Calculated properties

Formula & Symmetry & Theory & Result \\
\hline
spinel AgInCr$_4$S$_8$ & - & DFT-r2SCAN & saturation magnetic polarisation J$_s$ 0.52 T \\
rhombohedral CoNi$_2$Pd & No. 160 & DFT-r2SCAN & zz component of the Co electric-field-gradient tensor in its principal axis system 0.31 ×10²¹ V/m²; EFG asymmetry parameter η at the Co site 0.00; magnitude of C$_Q$(Co) 3.13 MHz; highest zero-field quadrupole resonance frequency of the Co nuclei 0.671 MHz; zz component of the Pd electric-field-gradient tensor in its principal axis system 1.24 ×10²¹ V/m²; EFG asymmetry parameter η at the Pd site 0.00 \\
rhombohedral AlIrF$_6$ & No. 148 & DFT-r2SCAN & atomisation energy per atom including spin-orbit effects 4.59 eV/atom \\
triclinic C$_{14}$H$_{11}$ClN$_2$O & No. 2 & r²SCAN+rVV10 & magnitude of C$_Q$(Cl) 68.9 MHz; highest zero-field quadrupole resonance frequency of the Cl nuclei 34.5 MHz \\
monoclinic Cu(C$_4$H$_4$N$_2$)(SCN) & No. 4 & r²SCAN+rVV10 & Cu 3d orbital occupancy per atom 9.7; barycentre of the filled part of the Cu 3d band referenced to the valence band edge E$_v$ -1.51 eV; C 2p orbital occupancy per atom 2.5; barycentre of the filled part of the C 2p band referenced to the valence band edge E$_v$ -6.19 eV; N 2p orbital occupancy per atom 3.2; barycentre of the filled part of the N 2p band referenced to the valence band edge E$_v$ -5.40 eV \\
trigonal PbCdNiF$_6$ & No. 163 & DFT-HSE06 & computed electronic band gap 5.29 eV \\
FeSn2 & I4/mcm & DFT-r2SCAN & Fermi-level DOS projected onto Fe 3d orbitals (per eV per Fe atom) 0.25; Fermi-level DOS projected onto Sn 5s orbitals (per eV per Sn atom) 0.039; Fermi-level DOS projected onto Sn 5p orbitals (per eV per Sn atom) 0.10 \\
monoclinic Ho$_4$Ni$_{11}$In$_{20}$ & No. 12 & DFT-r2SCAN & cell volume per atom 18.7 Å³/atom \\
monoclinic La$_5$Cu & No. 12 & DFT-r2SCAN & distance between the nearest lanthanum and copper atoms 3.06 angstrom; shortest La–La bond length 3.55 angstrom \\
triclinic C$_{14}$H$_8$CuN$_6$O$_2$ & No. 2 & r²SCAN+rVV10 & bulk elastic modulus 16 GPa \\
Ba2RuO5 & I4mm & r²SCAN + SOC & energy separation of the spin-split valence bands 5 meV; linear spin-splitting coefficient for holes 0.08 eV Å; conduction-band spin splitting 29 meV \\
rhombohedral scandium(III) selenide (Sc$_2$Se$_3$) & No. 166 & r²SCAN+rVV10 shifted to the HSE06 gap & long-wavelength limit of the optical refractive index n$_∞$ 2.77; high-frequency dielectric constant ε$_∞$ 7.65; refractive index at 589 nm 3.09; long-wavelength Δn 0.237; birefringence at 589 nm 0.342; optical absorption edge at 1 μm⁻¹ (direct transitions only) 2.73 eV \\
Be2GeO4 & R-3 & DFT-r2SCAN & average volume of beryllium atoms by Bader partitioning 1.4 Å³; average volume of germanium atoms by Bader partitioning 7.4 Å³; average volume of oxygen atoms by Bader partitioning 13.9 Å³ \\
triclinic Zn$_2$Mn(PO$_4$)$_2$ & No. 2 & DFT-HSE06 & size of the largest magnetic moment inside any manganese atomic sphere 4.17 Bohr magnetons \\
tetragonal Cu$_2$ZnInS$_4$ & No. 121 & DFT-r2SCAN & interband imaginary permittivity ε″ at 0.5 eV 16; interband imaginary permittivity ε″ at 0.75 eV 4.8; interband imaginary permittivity ε″ at 1 eV 1.6; interband imaginary permittivity ε″ at 1.25 eV 0.26; interband imaginary permittivity ε″ at 1.5 eV 0.18; interband imaginary permittivity ε″ at 2 eV 0.71 \\
orthorhombic Cs$_2$CdZnSb$_2$ & No. 72 & r²SCAN+rVV10 & solar-weighted absorptance of an optically thick sample 66 %; daylight transmittance of a 10 nm film 38 %; hyperbolic spectral bandwidth Δ(ħω) 0.20 eV; absorptive part ε$_2$ of the interband dielectric function averaged from 800 to 2500 nm 1.1 \\